Compound  Symmetry  Case  Theory  Remark  Result
orthorhombic ReAl6  Cmcm  rearranged defect that replaces one Al with Cl  LAK + defect scattering theory  not checked against measurements; only the initial slope, as a whole at.% may add far less; less reliable, as a host atom has left its site  orientationally averaged specific residual resistivity (dilute limit) 64.0 μΩ cm per at.%
the reaction Al(Me-amd)Cl2* → AlCl2* + Me-amd* on Al/Cu-terminated θ-CuAl2(101)  -  Me-amd: N,N'-dimethylacetamidinate  harmonic transition-state theory on RPBE//rev-vdW-DF2  a lower minimum than the products' lies just after the saddle  lg(k_rev/s⁻¹) at 300 °C, site-normalised, unit coverages 11.8
a single Hf adatom at an A step (with a square microfacet) of Hf(0001)  -  -  transition-state theory on r2SCAN+rVV10 with PBEsol's prefactor  this method missed its lab check on barriers; the slab's magnetism may be an artefact  hop-over (roll-over) step-descent rate per path at 25 °C 5.1e-19 s⁻¹; hop-over (roll-over) step-descent rate per path at 100 °C 6.6e-13 s⁻¹; hop-over (roll-over) step-descent rate per path at 250 °C 6.1e-06 s⁻¹; hop-over (roll-over) step-descent rate per path at 400 °C 0.044 s⁻¹
dissociation of adsorbed IrF6 into adsorbed IrF5 and F on NH-precovered Ir(211) (7.3 NH per nm²)  -  lateral cell area: 1.09 nm²  harmonic transition-state theory on optB88-vdW//rev-vdW-DF2  the same calculation in rev-vdW-DF2 missed its lab check on clean surfaces' barriers; the layer rearranges into a higher form than its reference, and a lower one may exist; may be too fast, as any rise to the separated fragments isn't counted  log10 of the probability of reaction per impinging gas molecule at 300 °C, provided the layer does not block it 0.0
hexagonal lanthanum sesquioxide  P-3m1  N–Sr defect pair (N_{O}–Sr_{La}), charge +3, spin 1/2, on the O site with 4 La at a mean 2.39 Å, about C1 symmetry, nucleus: Sr with 7 O at 2.42 to 2.86 Å and 1 N at 2.66 Å, part of the defect, 2.66 Å from the atom with the most spin  r2SCAN on HSE06 geometries  the sign means little, as η is near 1  ⁸⁷Sr quadrupolar coupling constant C_Q 25.3 MHz
amorphous GeSe2  -  one H2O molecule, at one cell's lowest site, centred 2.52 Å from the nearest atom of the undisturbed glass, closest contact O to Ge 1.98 Å, at rest  r2SCAN+rVV10  a learned potential made the glass; bonds of the glass change  net AIM charge on the molecule -0.03 e; longest molecular bond length 1.010 Å; maximum displacement magnitude among the glass matrix atoms 1.01 Å; ΔE_strain of the amorphous host 0.76 eV
cubic PtAl2 (platinum dialuminide)  Fm-3m  Re diffusion via vacancies, substituting for Al, as a complex with a vacant Al site  PBEsol on r2SCAN geometries  the same calculation in r2SCAN missed its lab check; a structure wasn't relaxed in its final electronic state  Q at fixed vacancy concentration 1.67 eV
amorphous multicomponent oxide with In, Ga and Zn cations in a mole ratio of 1:2:1  -  Ga atom (neighbours O at 1.83, 1.86 and 1.92 Å; H at 1.54 Å; nearest metal In at 3.09 Å; 1.54 Å from the defect) at an O vacancy holding two H (charge 0; as two H on metals; the missing O was bonded to 2 Ga and 1 Zn; nearest metals Ga at 1.7 Å, Zn at 2.6 Å, Ga at 2.6 Å, Ga at 3.1 Å and Ga at 3.1 Å)  LAK ΔSCF on r2SCAN geometries  not checked against measurements; a learned potential made the glass; includes a lasting rearrangement of the glass  Ga 2p binding energy relative to the average for gallium in the defect-free film 0.16 eV
monoclinic gallium sesquioxide  -  F–vacancy defect pair (F_{O}–V_{Ga}), Ga site: 4-fold O coordination, mean distance 1.84 Å, O site: 3-fold Ga coordination, mean distance 1.91 Å, net moment 1 μB (q = -1) and 0 μB (q = -2), metastable geometry for q = -1  r2SCAN meta-GGA  -  configuration coordinate displacement ΔQ for the -1/-2 transition 2.04 amu^½ Å; largest single-atom relaxation between charge states -1 and -2 0.11 Å
hydroxylated monoclinic HfO2(-111) with terminal and bridging OH densities of 2.3 and 2.3 nm⁻² respectively  -  band of the antisymmetric Si-Cl stretch of Cl bonded to Hf and Si (mixed with the antisymmetric Hf-O stretch of O bonded to three Hf and Si; antisymmetric Hf-O stretch of OH bonded to two Hf; one mode per cell) at the reacting site after the step O-H* + SiCl4 → O-SiCl3* + HCl, A_cell = 1.3 nm²  DFT (PBEsol)  not checked against measurements; the product may have lower forms; less sure, as it couples to atoms that were held; rough, from few k-points  in-plane IR intensity per cell (x + y) 19 km/mol
Zn-Sn codoped zincblende GaN with 16.7% and 16.7% of the cations replaced, respectively  -  zero pressure, one Ga32Zn8Sn8N48 SQS  r2SCAN+rVV10  not checked against measurements  total energy relative to the wurtzite structure -8.1 meV per formula unit
monoclinic zirconium(IV) oxide  P21/c  N–N defect pair (N_{O}–N_{O}), charge +2, spin 1, on the O site with 3 Zr at a mean 2.09 Å and the O site with 3 Zr at a mean 2.09 Å, about C1 symmetry, nucleus: Zr with 6 O at 2.07 to 2.26 Å and 1 N at 2.28 Å, 2.28 Å from the atom with the most spin  DD-PBE0 on HSE06 geometries  the ground state is unsure  ⁹¹Zr nuclear quadrupole coupling constant (NQCC) 26.8 MHz; ∫(ρ↑ − ρ↓) dV over the atom's Voronoi cell 0.037 electrons